Simulation summary

Calculations on a Mg substitutional on Bi in Pd₆ZnBi [#123] (1 in 4) with r²SCAN+SOC yield a DOS near E_F (about ±0.4 eV) of 0.720 states/eV per atom.

With MS-B86bl, we obtain for A15 Nb₃Al a DOS near E_F (about ±0.4 eV) of 1.264 states/eV per atom.

With r2SCAN, we obtain for a neutral Sn-site vacancy (next to 6 Te) in Sn₂AsTe [#164] (36-atom cell) a DOS near E_F (about ±0.4 eV) of 0.421 states/eV per atom.

Calculations on the neutral Au self-interstitial in YAu₂Ga₂ [#139] (25-atom cell) with TASK yield a DOS near E_F (about ±0.4 eV) of 0.335 states/eV per atom.

Calculations on a neutral Sb-site vacancy in Sn₃Sb₂As [#139] (30-atom cell) with HSE06 yield a DOS near E_F (about ±0.4 eV) of 0.398 states/eV per atom.

Calculations on an Y substitutional on Bi in anti-ThCr2Si2-type La₂BiO₂ (1 in 5) with SG4 yield a DOS near E_F (about ±0.4 eV) of 0.222 states/eV per atom.

Calculations on a Fe substitutional on Rh in ZrRhPdNi [#47] (1 in 8) with PBEsol yield a DOS near E_F (about ±0.4 eV) of 0.743 states/eV per atom, an electron spin polarization in an energy window around E_F of -19.48 % and a maximum site-projected spin moment of 2.533 μ_B.

Calculations on a Br substitutional on S (4-fold site) in V₃S₄ [#176] (1 in 16) with PBEsol yield a DOS near E_F (about ±0.4 eV) of 0.549 states/eV per atom.

With HSE06, we obtain for a neutral H interstitial defect in Ca₂InGaN₂ [#99] (24-atom cell) (remark: doubtful) a DOS near E_F (about ±0.4 eV) of 0.075 states/eV per atom.

With r2SCAN, we obtain for Hf₄SiC₂ [#11] a DOS near E_F (about ±0.4 eV) of 0.366 states/eV per atom.

With PBEsol, we obtain for Pd₇Cu₂ [#162] a DOS near E_F (about ±0.4 eV) of 1.276 states/eV per atom.

Calculations on a Br substitutional on Te (next to 3 Ca, 1 La and 2 Y) in Ca₄LaY₃Te₈ [#166] (1 in 16) with r²SCAN+SOC yield a DOS near E_F (about ±0.4 eV) of 0.449 states/eV per atom.